rev-vdW-DF2 gives monoclinic HfSe₄ in P2₁/m a formation energy of -0.79 eV/atom. r²SCAN+rVV10 predicts that rhombohedral CsTaF₆ in R3̄ has a formation energy of -3.56 eV/atom. r²SCAN gives a tetragonal Hf₂Ni₂Sn(212) slab in P4₂/mnm (NM calculation) a work function of 4.14 eV. r²SCAN predicts that hexagonal Ba₃Zn₂Ga₄ in P6̄2m has a shear modulus of 21 GPa and a Young's modulus of 53 GPa. r²SCAN gives rhombohedral ZrTiTe₃ in R3̄ a density of 6.13 g/cm³, a cohesive energy of 4.38 eV/atom and a states at Fermi level of 0.318 per eV per atom. r²SCAN+rVV10 predicts that tetragonal Cd₄SeS₃ in I4̄2m has a volume of 25.8 Å³/atom. GGA-PBEsol predicts that orthorhombic ScPt₂Ge in Cmcm has a volume of 16.3 Å³/atom. r²SCAN+rVV10 predicts that a cubic HgTe₃(411) slab in Im3̄m has an ionization energy of 4.88 eV. r²SCAN gives monoclinic Ga₈Sn₂O₁₅ in C2/c (wavelength: 633, thickness: 10) a least plasma energy over polarisations of 1.44 eV, a ratio of the second-greatest to the greatest of the three principal plasma energies of 0.84, a width of the clear window above the lowest plasmon of 0.47 eV, a reflectance at 633 nm of 36 %, a plasmonic quality −ε1/ε2 at 633 nm of 0.42 and a lightness L* of 36. r²SCAN+rVV10 predicts that a triclinic TlNbI₃Br₂Cl(100) slab in P1 (remark: perhaps lowered by a distortion) has a surface energy of 0.17 J/m2. r²SCAN predicts that a rhombohedral Cs₂RbTaO₄(101̄0) slab in R3̄ has a surface energy of 0.22 J/m2. r²SCAN gives cubic Zr₃GaB in Pm3̄m a volume of 19.3 Å³/atom. r²SCAN predicts that tetragonal Sc₇Ni₂Ga in P4₂/nmc (wavelength: 633, thickness: 10) has a least plasma energy over polarisations of 0.59 eV, a ratio of the second-greatest to the greatest of the three principal plasma energies of 1, a reflectance at 633 nm of 55 %, a plasmonic quality −ε1/ε2 at 633 nm of 0.07, a lightness L* of 78 and a redness a* of -1. r²SCAN predicts that tetragonal AgGaSnSiP₄ in I4̄ (temperature: 300, grain: 50) has a lattice thermal conductivity in its best direction at 300 K by the Boltzmann equation in r2SCAN of 15.34 W/(m K), a mean lattice thermal conductivity with one isotope of each element at 300 K by the Boltzmann equation in r2SCAN of 15.27 W/(m K), a share of the heat-carrying phonons' scattering that is by four-phonon collisions at 300 K by the Boltzmann equation in r2SCAN of 9.7 %, a free path beyond which half of the heat is carried at 300 K by the Boltzmann equation in r2SCAN of 453.3 nm, a lattice thermal conductivity along a at 300 K by the Boltzmann equation in r2SCAN of 15.34 W/(m K) and a lattice thermal conductivity along b at 300 K by the Boltzmann equation in r2SCAN of 15.34 W/(m K). Boltzmann equation in PET-MAD, on a structure that the potential relaxed and DFT didn't predicts that Cu2CdO4 in I41/a (temperature: 300) has a share of the lattice thermal conductivity that is tunnelling between modes at 300 K by the Boltzmann equation in a learned potential of 4.41 %, a share of the heat-carrying phonons' scattering that is by four-phonon collisions at 300 K by the Boltzmann equation in a learned potential of 5.0 %, a free path beyond which half of the heat is carried at 300 K by the Boltzmann equation in a learned potential of 43.3 nm, a lattice thermal conductivity along a at 300 K by the Boltzmann equation in a learned potential of 8.08 W/(m K), a lattice thermal conductivity along b at 300 K by the Boltzmann equation in a learned potential of 8.08 W/(m K) and a lattice thermal conductivity along c at 300 K by the Boltzmann equation in a learned potential of 8.50 W/(m K). r²SCAN, on the structure from r²SCANh, of the electrons alone, at long wavelengths gives Ge9Si in I-4 a refractive index in r2SCAN of 3.975 and a birefringence in r2SCAN of 0.000. r²SCAN predicts that hexagonal Y₄InN₃ in P6₃/mmc has a volume of 17.9 Å³/atom. HSE predicts that Sn3TeSe2 in P3m1 has a calculated least direct gap of 0.18 eV. HSE gives orthorhombic Os₂Ga₅Al in Cmm2 (temperature: 300) a lattice thermal conductivity along c at 300 K by the Boltzmann equation in HSE06 of 5.66 W/(m K). G0W0 with spin-orbit coupling predicts that half-Heusler LiInSi has a calculated band gap of 0.57 eV. r²SCAN gives Fe3Ni in P4/mmm a formation energy of -0.02 eV/atom. r²SCAN gives Hf3TiPt4Sn4 in P-43m a density of 12.16 g/cm³, an energy above competing phases of 6 meV/atom and a cohesive energy of 6.00 eV/atom. HSE predicts that pyrochlore Pb₂Ta₂O₇ in Fd3̄m (remark: without LO-TO splitting) has a highest zone-center phonon frequency of 857 cm-1. r²SCAN+U predicts that tetragonal Na₂CeNiO₄ in P4₁22 has a bulk modulus of 100 GPa.